DFT results

Crystal, Space group, expt., Functional, Result
SrCa3Zn6Ga2, #160, -, PET-OMat-S (machine-learned potential), C44 22.74 GPa; ν_VRH 0.243; isotropic aggregate VP 3.437 km s⁻¹; shear sound speed (polycrystalline) 2.003 km s⁻¹; ΘD (elastic) 238.2 K
Sb2ScAlO6, #160, -, MACE-MPA-0 (machine-learned potential), "C44 23.78 GPa; ω_max(Γ) of the simulation cell 701.6 cm^-1; energy of mixing ΔE_mix (reference states: SbAlO3 and SbScO3, both in space group R3m) 5.223 meV per atom; ν_VRH 0.323; isotropic aggregate VP 5.320 km s⁻¹; shear sound speed (polycrystalline) 2.718 km s⁻¹"
La2LuSnN, #123, -, PET-OMAD-S (machine-learned potential), C44 39.42 GPa; ν_VRH 0.354; isotropic aggregate VP 3.563 km s⁻¹; shear sound speed (polycrystalline) 1.694 km s⁻¹; ΘD (elastic) 196.6 K
Hf2V2CN3, P4/mmm, -, SevenNet-0 (machine-learned potential), C44 59.54 GPa; ν_VRH 0.374; isotropic aggregate VP 6.508 km s⁻¹; shear sound speed (polycrystalline) 2.917 km s⁻¹; ΘD (elastic) 447.2 K
MnPtH6, #148, -, DFT (PBEsol), C44 17.43 GPa; ω_max(Γ) of the simulation cell 2023 cm^-1; maximum local spin moment 3.658 μB; ν_VRH 0.300; isotropic aggregate VP 3.111 km s⁻¹; shear sound speed (polycrystalline) 1.663 km s⁻¹
Zn2SiO4, #121, "Zn2SiO4 (willemite, R-3): Debye temperature 815 K (298 K, calorimetric, effective value from room-temperature heat capacity)", PET-OMat-S+D3(BJ) (machine-learned potential), C44 50.41 GPa; ν_VRH 0.353; isotropic aggregate VP 5.889 km s⁻¹; shear sound speed (polycrystalline) 2.808 km s⁻¹; ΘD (elastic) 404.9 K
Zn3InAlS6, #146, -, PET-OMat-S (machine-learned potential), C44 22.97 GPa; ω_max(Γ) of the simulation cell 423.8 cm^-1; ν_VRH 0.256; isotropic aggregate VP 4.596 km s⁻¹; shear sound speed (polycrystalline) 2.633 km s⁻¹; ΘD (elastic) 310.1 K
CdHg4S4Se, #160, -, PET-MAD-S 1.6 (machine-learned potential), C44 10.75 GPa; ν_VRH 0.386; isotropic aggregate VP 3.167 km s⁻¹; shear sound speed (polycrystalline) 1.365 km s⁻¹; ΘD (elastic) 153.6 K